Calculated properties

DFT-r2SCAN gives Sc3ZrN4 (space group Pm-3m, cubic) a ρ of 5.09 g/cc, a formation energy with respect to competing phases of -5 meV/atom, an E_coh of 6.78 eV/atom and a DOS at the Fermi level of 0.13 per eV per atom. r2SCAN+rVV10 predicts that Bi3SbSe3 (space group P21/m, monoclinic) has an E_form of -0.24 eV/atom. r2SCAN+rVV10 predicts that the (20-3) surface of TiGa15Bi8P8 (space group C2) has a γ_surf of 0.71 J m⁻². r2SCAN+rVV10 gives BiGa2S4 (space group P4/nnc) a V/N of 24.0 Å³/atom. DFT-r2SCAN gives HfTiAl6 (space group P4/mmm) an E_form of -0.42 eV/atom. DFT-r2SCAN predicts that Sr2TiPt7As3 (space group I-4m2) has an E_form of -0.91 eV/atom. derived from HSE06, and from the study of self-trapping (r2SCAN, with the carrier's self-interaction removed), with any spin-orbit correction gives wolframite-type ScNbO4 (space group P2/c) a calculated energy gap, corrected for any spin-orbit coupling, minus the depth of the self-trapped hole (STH) state measured from the VBM of 3.47 eV. r2SCAN+U gives Ni8CrRh15O32 (space group Cm, monoclinic) (remark: the magnetic order is undecided) a maximum local moment m_max of 2.44 μB, a magnetisation μ_0M of 0.02 T and an energy gain of the FM state over the most stable alternative spin configuration of -6 meV per magnetic atom. DD-r2SCANH with spin-orbit coupling predicts that BiOS (space group I4/mmm) has a calculated band-gap energy of 1.02 eV. DFT-r2SCAN gives Zn15PdO12S4 (space group P1, triclinic) an E_form of -1.30 eV/atom. r2SCAN+rVV10 gives Pb3SnTe4 (space group R-3m, rhombohedral) a V/N of 33.6 Å³/atom. DFT-HSE06 gives BaPbTi2O6 (space group Amm2, orthorhombic) a V/N of 13.4 Å³/atom. r2SCAN+U gives Sr15Ni16NbO48 (space group P1) an E_form of -1.85 eV/atom. the study of adsorption in the RPA (on RPBE's orbitals and structures) predicts that the (010) surface of SrPd (space group Cmcm) (sites: 2) has a random-phase approximation (RPA) energy of atop-bound H minus that at its lowest-energy alternative site of -0.42 eV and an energy of on-top CO relative to the most favourable alternative site in the random-phase approximation of 0.07 eV. DFT-r2SCAN predicts that the (211) surface of Ti3Ge2 (space group P4/mbm) has a γ_surf of 1.79 J m⁻². DFT-r2SCAN gives GdFe2Si2 (space group I4/mmm, tetragonal) a ρ of 6.84 g/cc, a formation energy with respect to competing phases of -49 meV/atom, an E_coh of 5.08 eV/atom and a DOS at the Fermi level of 0.27 per eV per atom.